First-principles data

With HSE06, we obtain for Ni3AgCu2Sn2 (P-4m2) a density of states N(E) averaged over approximately E_F ± 0.4 eV of 0.376 states/eV per atom.
With WC, we obtain for a Zn substitutional on Al in ZrAuAl2 (P4/mmm) (1/16 substitution) a density of states N(E) averaged over approximately E_F ± 0.4 eV of 0.408 states/eV per atom.
With GGA-PBEsol, we obtain for Hf2Ti2Cr3N7 (R3m) a density of states N(E) averaged over approximately E_F ± 0.4 eV of 0.330 states/eV per atom, a spin polarization near E_F of -21.15 % and a maximum local spin moment of 1.997 μ_B.
With HSE06, we obtain for a Sc substitutional on Hf in HfVCo4 (F-43m) (1/4 substitution) (remark: doubtful: the cells may be in different spin or electronic states, so their differences needn't come from the stated change) a density of states N(E) averaged over approximately E_F ± 0.4 eV of 0.430 states/eV per atom, a spin polarization near E_F of -3.16 %, a net spin magnetisation per cell of 24.13 μ_B and a maximum local spin moment of 1.724 μ_B.